Calculated properties

Calculations on Co(tmeda)(CH3)Cl* + H* → Co(tmeda)Cl* + CH4* on the Co(0001) surface (tmeda: tetramethylethylenediamine) with r2SCAN+rVV10//rev-vdW-DF2 (remark: this method puts whole depositions too far uphill; a pose with a barely broken bond is lower) yield an energy of reaction with all species adsorbed separately of -0.26 eV.
With binary-encounter-Bethe (BEB) theory on G0W0 levels//ωB97X-D3(BJ), we obtain for gaseous HfCl2(OEt) (name: dichloro(ethoxo)hafnium) (remark: not checked against measurements) a maximum total EI cross section of 18.9 Å² and an incident electron energy at maximum ionization cross section of 72 eV.
With PBEsol on rescaled r2SCAN geometries, we obtain for a free-standing 2.97 nm thick (111) film of TaC (Fm-3m, cubic) (23 atomic layers, both faces Ta-terminated, 300 K, current along [10-1]) (remark: not checked against measurements) a Sharvin conductance per unit width of 23.1 G₀/nm, a conductance per unit cross-section in the ballistic limit of 0.606 ×10¹⁵ S/m², a ballistic G/A as a fraction of the bulk value of 0.560 and a bulk-normalized conductivity (CRTA, same τ as bulk) of 0.334.
With DFT-HSE06, we obtain for In on Hf's site next to N on O's site in monoclinic HfO2 (P21/c) (charge -1, spin 1/2, on the O site with 3 Hf at a mean 2.08 Å, about C1 symmetry, nucleus: O with 3 Hf at 2.04 to 2.14 Å, 2.81 Å from the atom with the most spin) (remark: this charge is never the stable one) a ¹⁷O A-tensor eigenvalue of smallest magnitude of -3.46 MHz, a ¹⁷O principal hyperfine coupling constant (middle by magnitude) of -3.72 MHz, an oxygen-17 hyperfine interaction tensor eigenvalue farthest from zero of -18.8 MHz and a core-polarisation term of the isotropic ¹⁷O HFCC of 4.05 MHz.